Computed values

r²SCAN gives the (100) surface of ScPtGe in Pnma (ending in half a plane of Sc over PtGe) a surface energy of 1.52 J/m².
r²SCAN gives the (001) surface of Cu2GaAlSe4 in I-4 (ending in half a plane of CuGa over 2 Se) a mean surface energy of 0.72 J/m², an empty surface states below conduction bottom of 0.76 eV and a mean tensile surface stress averaged over directions of 0.5 N/m.
r²SCAN predicts that the (110) surface of stannite Cu2CdSnSe4 in I-42m (ending in CdSnSe2 over Cu2Se2) has a work function of 5.19 eV.
r2SCAN+rVV10 gives the (001) surface of LiSrBi in Pnma (ending in Li over Bi) a surface energy of 0.73 J/m².
DD-RSH-CAM gives Ge on Zr's site in HfZrO4 in Cmmm an emission width at 300 K (electron capture at charge +1) of 0.78 eV.
r2SCAN with HSE06 band edges predicts that Al(Si) in AgGaSiS4 in I-4 (remark: further charges may be stable) has a unpaired electrons (charge 0) of 1 and a unpaired electrons (charge -1) of 0.00.
HSE06 predicts that the (210) CsRb2SiF7 surface in P4/mbm (terminated by CsF (out of CsSiF), with 2 F, Rb, F, Rb, Si (out of CsSiF), F and F beneath, from the bulk band edges) has an ionization potential of 6.78 eV.
r²SCAN gives the (111) surface of Sc2PtZn in Fm-3m (ending in half a plane of Zn over Sc) a work function of 3.41 eV.
r2SCAN with HSE06 band edges predicts that BaGa4O7 in Pmn21 has a p type limit above valence band of 1.35 eV.
r2SCAN+U predicts that the (001) surface of SrCrP2O7 in P21/c (ending in O over Sr, from the bulk band edges) has an electron affinity of 1.88 eV.
r2SCAN with HSE06 band edges gives B(C) in SiC in P3m1 (site 1b at 1/3 2/3 0.35) (remark: further charges may be stable) a transition level above valence band (0/-1) of 0.95 eV and a transition level below conduction band (0/-1) of 1.68 eV. Experimentally, SiC (6H, P63mc) has a defect level above the valence band of 0.698 eV (for B, acceptor, hexagonal site, photoluminescence) and a defect level above the valence band of 0.27 eV (for B, acceptor, hexagonal site).
r2SCAN with HSE06 band edges predicts that V(O) in ZnTi(BO3)2 in P21/c (site 4e at 0.06 0.67 0.9, in the growth that favours it most) (remark: further charges may be stable) has a formation energy with Fermi level in mid gap of -0.24 eV.
r2SCAN+rVV10 with HSE06 band edges predicts that V(Te) in Cd3TeS2 in Fdd2 (in the growth that favours it most) (remark: further charges may be stable) has a formation energy with Fermi level in mid gap of 1.35 eV.
r²SCAN predicts that the (110) surface of AlV4S8 in F-43m (ending in S over S and V) has a moment within spheres of topmost atoms (V) of 0.39 μB.
r2SCAN+rVV10 gives the (001) surface of BaSnS2 in P21/c (ending in S over Sn) a filled surface states above valence top of 0.26 eV, an empty surface states below conduction bottom of 0.44 eV and a tensile surface stress averaged over directions of 0.2 N/m.
r²SCAN predicts that the V(Ga)–H(i) center in beta-Ga2O3 (remark: v_Ga–H_i(+2) can rearrange into a lower defect; the host may rearrange around v_Ga–H_i(+2); the host may rearrange around v_Ga–H_i(+1); v_Ga–H_i can rearrange into a lower defect) has a transition level above valence band (+2/+1) of 0.17 eV.
DD-RSH-CAM predicts that Li(Mg) in ordered MgSn0.5Ge0.5N2 in Pmn21 (remark: further charges may be stable) has a transition level above valence band (+1/0) of 0.22 eV, a transition level below conduction band (+1/0) of 3.07 eV, a transition level above valence band (0/-1) of 1.47 eV and a transition level below conduction band (0/-1) of 1.82 eV.
r²SCAN predicts that the (101) YCuOTe surface in P4/nmm (Y-terminated, with CuO beneath) has an outer atoms move out from slab middle (Y) of -0.32 Å.
r2SCAN with HSE06 band edges predicts that O(i) in Li2W2O7 in P-1 (in the growth that favours it most) has a formation energy with Fermi level at valence band top (charge +2) of -0.63 eV, a formation energy with Fermi level at valence band top (charge +1) of 0.57 eV, a formation energy with Fermi level at valence band top (charge 0) of 2.19 eV, a formation energy with Fermi level at valence band top (charge -1) of 5.43 eV and a formation energy with Fermi level at valence band top (charge -2) of 8.19 eV.
r2SCAN+rVV10 with HSE06 band edges gives Tl(Te) in beta-Tl2TeO3 (in the growth that favours it most) (remark: further charges may be stable) a formation energy with Fermi level in mid gap of 2.31 eV.
r²SCAN predicts that the (110) Heusler LuPd2In surface (LuPd2In-terminated, with LuPd2In beneath) has a surface energy of 1.19 J/m².
r2SCAN with HSE06 band edges predicts that C(O) in BaZnTe2O7 in Ama2 (site 4b at 0.25 0.48 0.97) (remark: further charges may be stable) has a unpaired electrons (charge +4) of 0.00, a unpaired electrons (charge +3) of 1, a unpaired electrons (charge +2) of 0.00 and a unpaired electrons (charge 0) of 0.00.
r2SCAN with HSE06 band edges gives Al on Si's site in BaHfSi3O9 in P-6c2 (remark: further charges may be stable) a unpaired electrons (charge 0) of 1 and a unpaired electrons (charge -1) of 0.00.
HSE06 predicts that the Al(Si)–B(Si) center in low quartz (SiO2) (remark: the host may rearrange around Al_Si–B_Si(+1); shallow levels aren't counted) has a highest stable charge of 1 e.